Relaxed structures from a DFT study of interstitial O near the interface of amorphous Al2O3 on amorphous InGaZn4O7

They can include metastable forms and reference structures, such as a clean host or a free molecule. Learned potentials proposed many of the starting structures, and made any amorphous part.

A periodic cell (Al52Ga11In11O156Zn44), relaxed in r2SCAN:
274
Lattice="11 0 0 0 11 0 0 0 25.5228" pbc="T T T"
Al 3.627 1.351 0.039
Zn 3.566 4.392 0.054
Zn 0.552 1.323 0.19
O 5.518 3.89 0.175
O 8.562 7.744 0.174
Al 10.68 4.572 0.356
Zn 2.242 6.97 0.391
Zn 10.514 7.897 0.443
Zn 5.088 8.633 0.385
Ga 6.648 0.493 0.521
O 7.009 9.724 0.581
In 7.56 5.808 0.672
O 3.21 8.844 0.796
Zn 8.614 2.299 1.423
O 2.984 5.594 1.443
O 6.004 7.193 1.432
O 3.948 1.867 1.698
O 10.419 1.548 1.818
O 6.872 1.36 2.122
O 7.755 3.975 2.058
O 10.843 4.46 2.147
O 0.874 7.593 2.089
In 7.743 8.442 2.119
In 5.697 3.188 2.272
Zn 4.456 6.51 2.384
Zn 1.348 5.685 2.583
O 8.678 6.585 2.563
Zn 2.361 8.891 2.629
Zn 10.702 10.882 2.769
O 9.538 9.348 2.941
Ga 3.037 0.943 3.036
O 1.657 10.669 3.02
Zn 0.319 2.755 3.165
O 4.851 4.863 3.313
Zn 10.474 7.665 3.513
In 8.936 4.798 3.634
O 3.786 7.898 3.617
O 6.949 9.596 3.632
O 2.146 2.414 3.796
O 4.382 10.973 3.809
Zn 6.286 0.626 3.852
O 5.487 2.512 4.366
O 1.946 5.444 4.442
Zn 5.278 8.929 4.415
Ga 8.636 10.022 4.588
O 10.184 3.341 4.705
In 3.42 3.814 4.663
O 10.268 0.165 4.769
Zn 5.727 5.72 4.823
O 0.907 8.361 4.837
O 9.953 6.288 5.012
Zn 2.591 7.284 5.061
Zn 0.999 10.304 5.157
O 7.667 0.457 5.334
O 7.557 4.995 5.266
O 6.338 7.368 5.519
Zn 4.251 0.466 5.696
In 0.372 4.796 5.734
O 8.9 8.637 5.778
Zn 9.418 1.573 5.912
Ga 8.112 6.849 5.863
O 4.635 4.641 6.087
O 2.4 0.184 6.17
In 6.437 3.215 6.181
O 5.105 9.749 6.167
O 1.828 3.535 6.622
In 10.733 7.91 6.579
O 3.22 7.733 6.817
Zn 6.634 10.845 6.89
O 5.341 1.461 6.996
Zn 1.503 1.611 6.997
O 8.18 2.448 7.16
Zn 5.283 8.152 7.199
O 0.582 6.128 7.405
Zn 2.722 9.572 7.443
O 0.71 9.457 7.489
O 10.691 1.472 7.583
O 8.767 6.869 7.667
Zn 4.67 5.101 7.967
O 6.253 4.046 8.2
Zn 2.34 6.77 8.214
O 6.755 9.709 8.425
Zn 4.223 1.129 8.547
Ga 1.963 3.783 8.483
O 5.549 6.766 8.468
Zn 9.691 2.853 8.556
Zn 0.028 10.84 8.639
Zn 6.992 2.374 8.83
Zn 7.303 5.639 8.806
O 2.545 2.069 8.857
Zn 10.251 5.692 8.91
O 3.826 10.253 8.892
In 8.346 8.549 8.985
O 3.086 5.083 9.083
O 0.388 3.971 9.388
O 8.782 4.478 9.364
O 9.497 10.133 9.688
O 5.677 1.34 9.896
O 2.412 7.685 9.855
O 8.567 2.044 10.091
Zn 5.738 10.225 10.099
O 7.523 7.131 10.23
O 10.492 7.122 10.194
O 1.167 10.928 10.243
Zn 5.511 7.288 10.33
In 2.871 9.584 10.685
Ga 8.56 0.368 10.836
In 2.123 1.664 10.955
Ga 1.111 7.239 11.045
Ga 8.415 3.695 11.135
Zn 3.382 5.063 11.14
O 4.804 8.845 11.245
O 6.565 3.787 11.282
Zn 0.402 4.381 11.344
Ga 5.356 2.379 11.368
Zn 10.776 9.934 11.384
O 7.167 10.407 11.428
O 3.675 3.15 11.459
Zn 9.002 6.988 11.543
O 3.507 0.314 11.797
O 4.803 6.147 11.815
O 9.626 4.946 11.856
O 1.225 8.791 12.024
O 0.723 2.653 12.138
O 1.678 5.75 12.063
O 9.812 0.411 12.166
O 9.448 8.635 12.615
Zn 6.17 5.123 12.655
O 7.553 6.435 12.8
O 8.476 2.652 12.893
Zn 4.806 7.81 12.962
Zn 7.759 9.509 13.032
Ga 10.198 1.961 13.106
O 5.615 1.636 13.154
Al 4.096 0.536 13.417
Zn 0.053 8.598 13.674
Zn 9.837 5.347 13.759
O 3.071 7.531 13.88
Al 2.055 6.085 14.037
Ga 7.13 2.429 14.114
Zn 1.552 2.74 14.133
Zn 4.314 3.224 14.097
O 8.195 6.285 14.107
O 2.766 4.442 14.244
O 6.315 8.339 14.176
O 3.148 1.663 14.275
O 6.203 4.088 14.33
O 0.29 6.718 14.283
O 0.198 1.266 14.425
O 10.619 3.763 14.4
O 4.241 10.018 14.35
O 7.258 10.616 14.626
O 1.283 9.635 14.811
Al 2.9 8.922 14.938
Al 7.497 7.507 15.263
Al 5.793 9.801 15.276
Al 0.423 0.009 15.541
O 7.812 1.889 15.767
Al 8.185 0.186 15.979
O 4.381 5.681 16.039
O 1.88 6.021 16.029
O 9.775 10.439 15.975
Al 10.785 3.793 16.128
Al 5.933 4.779 16.068
Al 0.246 6.728 16.114
O 9.034 7.861 16.057
O 4.621 3.227 16.153
Al 2.991 4.43 16.165
O 1.522 3.265 16.282
O 6.811 6.375 16.385
O 5.355 0.147 16.582
O 10.142 5.439 16.623
O 3.245 8.442 16.592
O 6.442 8.875 16.696
O 7.441 4.158 16.969
Al 9.816 9.027 17.045
O 0.978 0.516 17.053
Al 4.868 1.781 17.127
O 0.405 8.233 17.088
O 9.886 2.853 17.247
Al 3.526 6.476 17.43
Al 1.645 1.997 17.54
Al 7.999 2.546 17.528
Al 8.54 5.427 17.543
O 7.785 0.012 17.732
Al 1.996 8.685 17.836
Al 6.421 7.464 17.89
O 3.317 1.545 17.96
O 3.102 4.712 17.958
Al 6.132 10.261 17.998
O 6.198 2.343 18.211
O 5.012 6.575 18.499
O 2.439 7.21 18.635
O 7.785 6.612 18.659
O 9.535 9.46 18.732
O 1.114 2.927 18.946
O 2.265 10.05 18.874
O 8.806 1.914 19.111
Al 10.218 3.087 19.11
O 9.183 4.583 19.089
O 5.992 8.841 19.093
O 5.129 0.155 19.342
Al 8.976 0.158 19.273
Al 3.365 0.367 19.285
Al 2.525 4.174 19.511
Al 5.764 3.086 19.735
O 3.961 3.085 20.127
O 6.466 4.677 20.081
O 1.146 5.3 20.069
Al 5.202 5.912 20.12
Al 10.039 8.495 20.105
Al 8.213 5.615 20.177
O 0.762 8.421 20.183
O 10.706 0.276 20.292
Al 2.034 6.966 20.344
Al 1.209 10.156 20.447
O 9.406 6.968 20.508
Al 5.044 8.636 20.586
O 7.779 10.805 20.574
O 3.576 5.564 20.661
O 2.475 0.431 20.823
Al 6.131 0.34 20.891
O 10.532 3.052 20.957
O 3.322 8.328 20.998
O 5.935 2.066 21.172
O 5.864 7.157 21.21
Al 0.569 4.388 21.434
Al 10.754 1.454 21.688
O 9.541 9.187 21.671
O 5.305 9.981 21.672
Al 4.288 2.619 21.866
O 8.364 5.549 22.047
O 2.177 3.771 22.054
O 1.833 6.638 22.155
Al 9.043 7.29 22.218
Al 8.425 10.484 22.247
O 0.969 10.07 22.391
O 9.244 1.135 22.54
Al 3.283 5.329 22.525
Al 2.361 0.322 22.613
O 3.979 1.144 22.8
O 4.718 4.079 22.828
Al 2.979 8.063 22.768
O 6.847 0.314 23.003
O 1.074 1.621 22.954
O 10.783 4.824 22.979
O 7.64 7.942 23.014
Al 5.98 7.217 23.098
O 4.215 6.82 23.179
O 10.441 7.496 23.312
O 7.552 3.376 23.407
Al 8.955 4.577 23.355
Al 10.628 9.313 23.398
Al 5.076 10.555 23.401
O 3.271 9.837 23.505
Al 7.901 1.659 23.56
Al 0.823 6.354 23.679
Al 1.647 3.267 23.782
O 8.975 9.951 23.917
Al 6.042 4.217 24.011
O 2.278 5.09 24.104
O 5.759 8.861 24.104
O 6.542 5.878 24.219
O 1.941 7.863 24.246
Al 7.708 8.888 24.565
O 3.03 2.741 24.759
Al 2.127 9.567 25.025
O 5.054 0.404 25.097
O 0.398 3.157 25.114
O 9.072 4.723 25.137
O 0.303 9.541 25.114
O 8.018 1.47 25.284
O 0.342 6.138 25.445
O 2.181 0.324 25.494

A periodic cell (Al52Ga11In11O156Zn44, charge +1, net moment 1 μB), relaxed in r2SCAN:
274
Lattice="11 0 0 0 11 0 0 0 25.5228" pbc="T T T"
Al 3.635 1.355 0.034
Zn 3.575 4.391 0.052
Zn 0.561 1.326 0.182
O 5.527 3.897 0.174
O 8.569 7.75 0.18
Al 10.688 4.577 0.357
Zn 2.268 6.956 0.365
Zn 10.525 7.898 0.431
Zn 5.099 8.639 0.387
Ga 6.654 0.498 0.52
O 7.015 9.729 0.589
In 7.566 5.818 0.665
O 3.217 8.839 0.792
Zn 8.619 2.313 1.409
O 2.996 5.595 1.445
O 6.016 7.2 1.44
O 3.958 1.881 1.694
O 10.423 1.558 1.815
O 6.881 1.367 2.124
O 7.761 3.987 2.056
O 0.878 7.6 2.091
In 7.749 8.451 2.127
O 10.849 4.469 2.15
In 5.708 3.196 2.267
Zn 4.466 6.515 2.381
Zn 1.357 5.696 2.575
O 8.697 6.6 2.575
Zn 2.366 8.889 2.613
Zn 10.678 10.892 2.755
Ga 3.046 0.955 3.02
O 9.539 9.35 2.975
O 1.657 10.679 3.013
Zn 0.323 2.766 3.163
O 4.865 4.871 3.32
Zn 10.48 7.66 3.5
In 8.941 4.807 3.63
O 3.794 7.905 3.617
O 6.959 9.596 3.658
Zn 6.3 0.628 3.849
O 2.151 2.415 3.802
O 4.384 10.982 3.809
O 5.493 2.511 4.369
O 1.95 5.458 4.445
Zn 5.271 8.948 4.412
In 3.427 3.829 4.649
Ga 8.647 10.021 4.62
O 10.188 3.36 4.707
O 10.278 0.174 4.777
Zn 5.737 5.737 4.826
O 0.938 8.39 4.835
O 9.951 6.325 5.031
Zn 2.612 7.291 5.065
Zn 1.054 10.348 5.053
O 7.563 5.002 5.266
O 7.67 0.459 5.357
O 6.35 7.377 5.55
Zn 4.248 0.496 5.687
In 0.373 4.816 5.731
Zn 9.419 1.578 5.919
Ga 8.128 6.849 5.881
O 8.897 8.664 5.86
O 4.641 4.645 6.087
O 2.393 0.188 6.174
In 6.444 3.224 6.171
O 5.064 9.755 6.171
O 1.808 3.545 6.632
In 10.769 7.955 6.558
O 3.251 7.714 6.834
Zn 6.612 10.832 6.884
O 5.344 1.467 7.006
Zn 1.485 1.619 6.986
O 8.189 2.475 7.169
Zn 5.299 8.15 7.201
O 0.568 6.153 7.407
Zn 2.751 9.577 7.42
O 10.682 1.464 7.597
O 0.764 9.384 7.612
O 8.721 6.825 7.702
Zn 4.65 5.099 7.962
O 6.247 4.05 8.206
Zn 2.312 6.792 8.225
O 6.707 9.658 8.406
Zn 4.203 1.148 8.543
Ga 1.942 3.793 8.488
O 5.566 6.756 8.488
Zn 9.688 2.857 8.57
Zn 0.03 10.83 8.631
Zn 6.984 2.364 8.813
Zn 7.279 5.623 8.817
O 2.525 2.079 8.864
Zn 10.225 5.706 8.875
O 3.821 10.266 8.902
In 8.321 8.534 8.965
O 3.075 5.09 9.085
O 0.36 3.994 9.388
O 8.764 4.49 9.41
O 9.472 10.119 9.669
O 5.669 1.351 9.89
O 2.416 7.66 9.891
O 8.558 2.042 10.098
Zn 5.692 10.226 10.079
O 10.466 7.1 10.219
O 7.511 7.115 10.261
Zn 5.48 7.302 10.336
O 1.14 10.94 10.26
In 2.837 9.591 10.676
Ga 8.528 0.351 10.809
In 2.107 1.676 10.957
Zn 3.36 5.073 11.14
Ga 1.097 7.231 11.063
Ga 8.391 3.684 11.154
O 4.77 8.846 11.245
O 6.543 3.79 11.3
Zn 0.349 4.392 11.348
Ga 5.332 2.375 11.364
Zn 10.75 9.922 11.358
O 7.132 10.394 11.397
O 3.659 3.16 11.46
Zn 8.992 6.959 11.535
O 3.503 0.323 11.777
O 4.795 6.155 11.833
O 9.573 4.981 11.906
O 1.186 8.793 12.021
O 0.663 2.648 12.109
O 1.651 5.736 12.072
O 9.745 0.35 12.182
O 9.399 8.582 12.608
Zn 6.103 5.096 12.668
O 7.522 6.443 12.831
O 8.473 2.649 12.891
Zn 4.767 7.84 12.968
Zn 7.736 9.532 13.015
Ga 10.175 1.909 13.075
O 5.593 1.646 13.159
Al 4.067 0.538 13.406
Zn 0.017 8.604 13.672
Zn 9.832 5.358 13.811
O 3.039 7.537 13.874
Al 2.038 6.081 14.047
Ga 7.121 2.421 14.116
Zn 1.519 2.756 14.129
Zn 4.296 3.208 14.105
O 8.158 6.36 14.073
O 3.106 1.663 14.249
O 2.763 4.441 14.238
O 6.292 8.362 14.157
O 6.22 4.099 14.329
O 0.262 6.725 14.284
O 4.217 10.027 14.345
O 0.174 1.272 14.413
O 10.628 3.784 14.411
O 7.249 10.629 14.617
O 1.259 9.639 14.794
Al 2.875 8.928 14.937
Al 7.451 7.607 15.324
Al 5.773 9.824 15.268
Al 0.414 0.018 15.533
O 7.804 1.894 15.766
Al 8.181 0.192 15.976
O 4.375 5.675 16.034
O 1.863 6.014 16.014
O 9.052 7.872 16.025
O 9.768 10.445 15.967
O 4.627 3.215 16.138
Al 10.791 3.799 16.142
Al 5.931 4.777 16.072
Al 0.237 6.738 16.119
Al 2.982 4.429 16.161
O 1.523 3.259 16.279
O 6.812 6.372 16.356
O 5.352 0.133 16.586
O 10.136 5.445 16.623
O 3.242 8.447 16.584
O 6.489 8.857 16.656
O 0.98 0.516 17.041
O 7.438 4.16 16.973
Al 9.821 9.035 17.041
Al 4.871 1.778 17.131
O 0.408 8.24 17.088
O 9.88 2.859 17.249
Al 3.532 6.466 17.437
Al 1.648 1.991 17.542
Al 7.998 2.546 17.533
Al 8.55 5.411 17.556
O 7.784 0.015 17.727
Al 2.001 8.688 17.84
Al 6.421 7.452 17.891
O 3.322 1.542 17.958
O 3.096 4.707 17.951
Al 6.14 10.273 18.008
O 6.198 2.344 18.209
O 5.022 6.551 18.49
O 7.791 6.611 18.645
O 2.447 7.209 18.63
O 9.532 9.462 18.726
O 1.114 2.925 18.942
O 2.273 10.055 18.872
O 8.806 1.913 19.112
Al 10.221 3.083 19.117
O 9.186 4.581 19.096
O 5.969 8.834 19.06
O 5.14 0.159 19.348
Al 8.983 0.159 19.28
Al 3.374 0.37 19.29
Al 2.527 4.173 19.512
Al 5.77 3.087 19.737
O 3.966 3.088 20.123
O 6.474 4.68 20.081
O 1.149 5.299 20.066
Al 5.207 5.911 20.124
Al 10.042 8.498 20.101
Al 8.215 5.617 20.183
O 0.766 8.423 20.169
O 10.709 0.277 20.287
Al 2.037 6.966 20.341
Al 1.215 10.158 20.445
O 9.399 6.976 20.503
Al 5.042 8.641 20.579
O 7.78 10.798 20.57
O 3.578 5.566 20.657
O 2.477 0.437 20.822
Al 6.139 0.347 20.91
O 10.539 3.051 20.959
O 3.321 8.332 20.99
O 5.94 2.074 21.174
O 5.87 7.166 21.198
Al 0.575 4.389 21.434
Al 10.76 1.452 21.69
O 9.55 9.19 21.67
O 5.307 9.979 21.669
Al 4.29 2.625 21.868
O 8.372 5.553 22.049
O 2.184 3.773 22.054
O 1.835 6.64 22.151
Al 9.047 7.296 22.217
Al 8.429 10.482 22.245
O 0.974 10.072 22.386
O 9.246 1.134 22.534
Al 3.289 5.335 22.524
Al 2.366 0.325 22.611
O 3.986 1.146 22.798
O 4.724 4.087 22.825
Al 2.98 8.07 22.762
O 6.848 0.319 22.989
O 1.079 1.621 22.959
O 10.791 4.826 22.98
O 7.644 7.95 23.012
Al 5.985 7.226 23.094
O 4.22 6.83 23.171
O 10.444 7.5 23.314
O 7.559 3.382 23.407
Al 8.964 4.579 23.356
Al 10.633 9.318 23.396
Al 5.079 10.555 23.401
O 3.275 9.842 23.505
Al 7.904 1.663 23.553
Al 0.826 6.357 23.675
Al 1.652 3.272 23.782
O 8.979 9.955 23.917
Al 6.049 4.224 24.007
O 2.287 5.097 24.105
O 5.767 8.868 24.107
O 6.545 5.887 24.218
O 1.944 7.869 24.24
Al 7.714 8.891 24.567
O 3.036 2.744 24.754
Al 2.133 9.57 25.024
O 5.062 0.407 25.096
O 0.406 3.163 25.117
O 9.08 4.729 25.139
O 0.309 9.548 25.113
O 8.021 1.473 25.278
O 0.353 6.142 25.446
O 2.192 0.325 25.508

A periodic cell (Al52Ga11In11O156Zn44, charge +1, net moment 1 μB), relaxed in r2SCAN:
274
Lattice="11 0 0 0 11 0 0 0 25.5228" pbc="T T T"
Al 3.624 1.353 0.055
Zn 3.566 4.394 0.054
Zn 0.552 1.328 0.201
O 5.523 3.904 0.178
O 8.556 7.746 0.178
Al 10.683 4.577 0.356
Zn 2.244 6.973 0.388
Zn 10.511 7.902 0.439
Zn 5.087 8.644 0.395
Ga 6.647 0.501 0.519
O 6.998 9.729 0.594
In 7.555 5.81 0.67
O 3.206 8.844 0.798
Zn 8.622 2.31 1.427
O 2.985 5.595 1.446
O 6.012 7.194 1.437
O 3.949 1.879 1.712
O 10.423 1.553 1.833
O 6.875 1.369 2.127
O 7.754 3.984 2.072
O 10.844 4.467 2.148
O 0.872 7.597 2.084
In 7.745 8.444 2.127
In 5.698 3.187 2.271
Zn 4.459 6.512 2.375
Zn 1.346 5.694 2.579
O 8.71 6.602 2.578
Zn 2.352 8.893 2.63
Zn 10.713 10.889 2.793
O 9.537 9.357 2.96
O 1.668 10.675 3.043
Ga 3.046 0.946 3.052
Zn 0.333 2.768 3.164
O 4.872 4.867 3.314
Zn 10.474 7.665 3.508
In 8.947 4.811 3.637
O 3.791 7.899 3.613
O 6.951 9.576 3.657
Zn 6.323 0.6 3.835
O 2.155 2.422 3.813
O 4.409 10.967 3.801
O 5.452 2.488 4.396
O 1.943 5.45 4.445
Zn 5.238 8.978 4.411
In 3.43 3.841 4.646
Ga 8.652 10.001 4.609
O 10.197 3.356 4.708
O 10.287 0.154 4.79
Zn 5.739 5.76 4.81
O 0.927 8.367 4.821
O 9.95 6.303 5.053
Zn 2.601 7.283 5.055
Zn 1.04 10.32 5.195
O 7.559 5.008 5.265
O 7.667 0.426 5.351
O 6.364 7.388 5.537
Zn 4.334 0.579 5.666
In 0.372 4.82 5.749
O 8.916 8.639 5.83
Zn 9.432 1.576 5.875
Ga 8.131 6.852 5.909
O 2.474 0.275 6.14
O 4.648 4.666 6.076
In 6.454 3.252 6.152
O 5.039 9.77 6.194
In 10.768 7.953 6.575
O 1.819 3.588 6.674
O 3.278 7.712 6.805
Zn 6.648 10.773 6.895
Zn 1.528 1.66 6.973
O 5.431 1.461 7.058
O 8.203 2.467 7.105
Zn 5.35 8.13 7.174
Zn 2.888 9.615 7.329
O 0.575 6.169 7.432
O 0.823 9.506 7.401
O 10.723 1.481 7.566
O 8.716 6.846 7.74
Zn 4.686 5.113 7.953
O 6.247 4.024 8.201
Zn 2.35 6.801 8.193
O 6.754 9.616 8.433
Zn 4.215 1.193 8.547
Zn 9.705 2.856 8.472
Ga 1.957 3.836 8.53
O 5.624 6.759 8.478
Zn 0.069 10.824 8.578
Zn 6.956 2.288 8.709
Zn 7.305 5.596 8.818
O 2.563 2.128 8.907
Zn 10.271 5.707 8.939
O 3.839 10.312 8.889
O 3.124 5.123 9.095
In 8.293 8.431 9.146
O 8.816 4.442 9.275
O 0.417 4.019 9.481
O 9.526 10.047 9.606
O 2.368 7.715 9.831
O 5.669 1.394 9.924
O 8.565 1.984 10.001
Zn 5.681 10.27 10.043
O 1.125 10.953 10.225
O 10.432 7.073 10.308
Zn 5.466 7.366 10.279
O 7.507 7.01 10.47
In 2.822 9.621 10.635
Ga 8.566 0.293 10.687
In 2.099 1.693 10.957
Ga 8.424 3.622 10.973
Ga 1.099 7.24 11.04
Zn 3.444 5.122 11.12
O 4.76 8.906 11.205
O 6.633 3.867 11.3
Zn 10.764 9.835 11.305
O 7.176 10.357 11.317
Ga 5.412 2.47 11.377
Zn 0.354 4.411 11.462
O 3.71 3.21 11.568
O 3.431 0.319 11.786
O 4.849 6.241 11.784
Zn 9.018 6.866 11.808
O 9.511 4.822 11.868
O 1.71 5.762 12.045
O 1.228 8.788 12.025
O 9.747 0.268 12.091
O 0.669 2.622 12.155
Zn 6.473 5.49 12.427
O 9.426 8.604 12.66
Zn 4.764 7.924 12.915
Ga 10.184 1.77 12.999
O 8.494 2.533 12.953
Zn 7.79 9.585 12.965
O 5.567 1.593 13.112
Al 4.018 0.551 13.399
O 7.928 6.199 13.553
Zn 0.052 8.609 13.695
Zn 4.103 3.286 13.78
Zn 9.021 4.615 13.798
Al 2.025 6.132 13.935
O 3.128 7.534 13.915
O 5.64 4.502 13.958
O 6.409 8.457 14.043
Ga 7.164 1.906 14.119
O 3.054 1.705 14.208
Zn 1.41 2.745 14.183
O 2.649 4.495 14.269
O 0.404 6.812 14.32
O 4.227 10.034 14.338
O 0.079 1.255 14.45
O 10.589 3.889 14.472
O 6.788 3.805 14.591
O 7.236 10.851 14.56
O 1.291 9.692 14.812
Al 7.531 7.311 14.908
Al 2.882 8.937 14.957
Al 5.803 9.858 15.223
Al 0.358 10.996 15.57
O 7.934 1.876 15.873
O 8.898 7.819 15.897
Al 5.972 4.687 16.05
O 9.718 10.357 15.96
Al 8.178 0.169 16.074
O 4.617 3.247 16.067
Al 2.948 4.402 16.128
O 1.958 6.036 16.149
O 6.601 6.421 16.105
Al 0.336 6.728 16.086
Al 10.8 3.885 16.177
O 4.399 5.614 16.196
O 1.501 3.262 16.289
O 5.37 0.227 16.525
O 3.177 8.44 16.616
O 10.228 5.519 16.724
O 6.311 8.945 16.66
Al 9.696 8.911 16.993
O 0.87 0.566 17.075
Al 4.854 1.831 17.091
O 7.484 4.265 17.05
O 0.337 8.233 17.055
O 9.886 3.006 17.324
Al 3.412 6.528 17.437
Al 8.015 2.607 17.543
Al 1.618 2.004 17.559
Al 8.708 5.379 17.668
Al 6.373 7.474 17.757
O 7.735 10.951 17.778
O 3.3 1.549 17.922
O 3.1 4.692 17.945
Al 1.906 8.703 17.853
Al 6.062 10.26 17.974
O 6.186 2.406 18.178
O 4.965 6.61 18.457
O 7.767 6.62 18.505
O 2.361 7.229 18.657
O 9.508 9.436 18.686
O 2.217 10.077 18.86
O 1.134 2.945 18.971
O 8.807 1.901 19.082
O 5.968 8.836 19.063
Al 10.22 3.089 19.165
O 9.194 4.607 19.228
Al 8.95 0.137 19.262
O 5.103 0.172 19.319
Al 3.339 0.385 19.271
Al 2.541 4.182 19.563
Al 5.764 3.107 19.725
O 3.968 3.082 20.122
O 6.444 4.718 20.06
O 1.129 5.303 20.079
Al 5.173 5.952 20.078
Al 9.996 8.534 20.099
Al 8.129 5.659 20.203
O 0.721 8.43 20.189
O 10.682 0.266 20.284
Al 1.991 6.983 20.362
O 9.256 7.051 20.474
Al 1.187 10.166 20.45
O 3.563 5.558 20.638
Al 5.04 8.647 20.566
O 7.773 10.806 20.582
O 2.46 0.442 20.814
Al 6.122 0.343 20.866
O 10.543 3.023 20.981
O 3.311 8.334 20.989
O 5.952 2.075 21.149
O 5.862 7.162 21.188
Al 0.559 4.379 21.445
Al 10.756 1.423 21.709
O 9.539 9.211 21.686
O 5.302 9.989 21.659
Al 4.311 2.618 21.864
O 2.177 3.778 22.043
O 8.364 5.571 22.058
O 1.831 6.642 22.157
Al 9.022 7.316 22.218
Al 8.406 10.49 22.262
O 0.956 10.092 22.385
Al 3.283 5.331 22.522
Al 2.366 0.328 22.607
O 9.24 1.132 22.554
O 3.991 1.144 22.783
O 4.722 4.084 22.819
Al 2.98 8.072 22.766
O 6.839 0.324 23.016
O 1.084 1.623 22.964
O 10.777 4.828 22.981
O 7.623 7.967 23.012
Al 5.974 7.227 23.093
O 4.214 6.823 23.16
O 10.437 7.501 23.295
O 7.55 3.386 23.405
Al 8.952 4.588 23.36
Al 10.618 9.323 23.396
Al 5.077 10.564 23.398
O 3.263 9.849 23.501
Al 7.899 1.669 23.567
Al 0.819 6.36 23.678
Al 1.655 3.266 23.785
O 8.965 9.955 23.932
Al 6.041 4.227 24.01
O 2.281 5.089 24.1
O 5.745 8.869 24.108
O 6.538 5.889 24.215
O 1.944 7.867 24.243
Al 7.696 8.894 24.575
O 3.042 2.739 24.756
Al 2.125 9.573 25.027
O 5.049 0.412 25.102
O 0.406 3.162 25.119
O 9.07 4.726 25.143
O 0.301 9.543 25.108
O 8.015 1.484 25.292
O 0.341 6.144 25.442
O 2.18 0.325 25.517
